Calculated properties

cubic GaP, hydrogen interstitial defect next to a zinc atom occupying a gallium lattice site, charge -1, spin 1/2, about Cs symmetry, nucleus: P with 4 Ga at 2.36 to 2.38 Å, 2.38 Å from the atom with the most spin by r2SCAN on HSE06 geometries (remark: this charge is never the stable one; the isotropic part lacks core polarization) -> isotropic component of the phosphorus-31 hyperfine tensor 128 MHz, axial hyperfine parameter b of phosphorus-31 (with A∥ = a + 2b) 13.9 MHz
Pd_Mo in free-standing monolayer 2H-MoS$_{2}$ by rev-vdW-DF2 (remark: such values missed their lab check) -> (0/1+) thermodynamic transition level above the valence band edge 0.26 eV
hydrogenated amorphous silicon, with 10% H (modelled as H12Si108), reaction Si-H + NH3 → Si-NH2 + H2 of one molecule with one Si-H bond, at one 1.5 Å bond picked for a low transition state, with the attacked Si bonded to H at 1.50, Si at 2.35, Si at 2.36 and Si at 2.38 Å, and the leaving H to 1 Si, in the product by r2SCAN+rVV10 (remark: a learned potential made the glass) -> partial charge of the attacked silicon from Bader analysis 1.04 e, atoms-in-molecules (AIM) net charge of the molecule's nitrogen -1.62 e
wurtzite AlN, sulfur atom occupying a nitrogen lattice site next to a lithium atom occupying an aluminum lattice site, charge +2, spin 3/2, about C3v symmetry, nucleus: N with 3 Al at 1.90 to 1.94 Å and 1 Li at 2.05 Å, with the most spin, mean of 3 alike by r2SCAN on HSE06 geometries (remark: the ground state is unsure) -> quadrupolar coupling constant C$_{Q}$ for nitrogen-14 5.14 MHz, N↑ − N↓ in the atom's Voronoi cell 0.720 electrons
diamond-cubic Ge in Fd-3m, C on Ge's site next to N on Ge's site, at the measured lattice, charge -2, spin 1/2, about C1 symmetry, nucleus: Ge with 4 Ge at 2.46 to 2.52 Å, 5.59 Å from the atom with the most spin by HSE06 (remark: probably depends on the cell's size; the isotropic part lacks core polarization) -> germanium-73 hyperfine tensor eigenvalue closest to zero -13.3 MHz, intermediate-magnitude principal value of the ⁷³Ge hyperfine tensor -13.4 MHz, largest-magnitude principal value of the ⁷³Ge hyperfine tensor -18.0 MHz
amorphous In-Ga-Zn oxide (In:Ga:Zn = 4:1:1), In atom (neighbours O at 2.11, 2.13, 2.15, 2.15 and 2.19 Å; H at 1.95 Å; nearest metal In at 2.98 Å; 1.95 Å from the defect) at an O vacancy holding two H (charge +2; as one H on metal and a hydroxyl; the missing O was bonded to 4 In; nearest metals In at 2.1 Å, In at 2.3 Å, In at 2.5 Å, In at 2.6 Å and Ga at 3.3 Å) by LAK ΔSCF on r2SCAN geometries (remark: not checked against measurements; a learned potential made the glass; without the cell's charged background, about 0.2 eV higher per unit of positive charge) -> In 3d chemical shift in binding energy, referenced to the average of all In sites in the defect-free film 0.15 eV
rhombohedral AlLaO$_{3}$, nitrogen interstitial defect by DD-RSH-CAM (remark: a lower state may be missing; this method missed its lab check on levels) -> 300 K emission peak width (FWHM) for capture of a VBM hole by the -1 charge state 0.84 eV
In-Ga-Zn oxide (amorphous, 1:2:1 metal atomic ratio), H atom (neighbours Ga at 1.59 Å (which has 4 O); nearest O at 2.64 and 2.69 Å) at an O vacancy holding one H (charge +1; as H on metal; the missing O was bonded to 1 In and 2 Ga; nearest metals Ga at 1.8 Å, In at 2.3 Å, Zn at 2.8 Å, Zn at 2.8 Å and Zn at 3.1 Å) by HSE06 on r2SCAN geometries (remark: such values missed their lab check, which had only other elements; a learned potential made the glass) -> C_Q(²H) 0.068 MHz, electric field gradient asymmetry parameter 0.15
aqueous conversion of [Zr(C2H3O3)(OH)(H2O)5]²⁺ (dodecahedral, singlet, ligand bound by 1 alcohol OH and 1 carboxyl O, protonated at coordinated alcohol O) to [Zr(C2H3O3)(OH)(H2O)4]²⁺ (pentagonal bipyramidal, singlet, ligand bound by 1 alcohol OH and 1 carboxyl O, protonated at coordinated alcohol O), balanced by liquid water; ligand, in any protonation state: glycolate by LC-ωPBE-D3(BJ)/SMD//B3LYP-D4 with no outer waters (remark: not checked against measurements) -> standard Gibbs energy difference (products − reactants) at 25 °C -13.6 kJ mol⁻¹
AlInP$_{2}$ in P$\bar{4}$m2, iridium atom occupying an indium lattice site, growth conditions chosen to minimise the dopant's formation energy, chemical potentials of -1.21 eV (Ir) and -0.12 eV (In) referenced to the elements by r2SCAN with HSE06 band edges (remark: not checked against measurements) -> formation energy E$_{f}$ of the defect with charge +2 for a Fermi level at the top of the valence band 1.89 eV, formation energy E$_{f}$ of the defect with charge +1 for a Fermi level at the top of the valence band 2.19 eV, formation energy E$_{f}$ of the defect with charge 0 for a Fermi level at the top of the valence band 3.01 eV, formation energy E$_{f}$ of the defect with charge -1 for a Fermi level at the top of the valence band 4.40 eV, formation energy E$_{f}$ of the defect with charge -2 for a Fermi level at the top of the valence band 6.40 eV, E$_{form}$ (E$_{F}$ at midgap) 3.01 eV
amorphous In-Zn oxide (In:Zn = 1:1), O atom (bonded to 2 In and 2 Zn at 2.03 to 2.21 Å), defect-free, quenched sample 7 by HSE06 on r2SCAN geometries (remark: such values missed their lab check; a learned potential made the glass) -> NQCC C_Q for ¹⁷O -3.85 MHz
β-Si$_{3}$N$_{4}$(0001) surface terminated with 6.0 NH$_{2}$ and 6.0 NH per nm², gain peak (mostly the wag of CH2 bonded to two C) in the infrared difference spectrum (after less before, reacting groups only, field normal to the surface, 20 cm-1 line width) of the step N-H* + Si(nPr)(OMe)3 → N-Si(nPr)(OMe)2* + MeOH, A$_{cell}$ = 1.5 nm² by r2SCAN+rVV10 (remark: such values missed their lab check in r2SCAN+rVV10; the product may have lower forms) -> harmonic frequency ω 1354 1/cm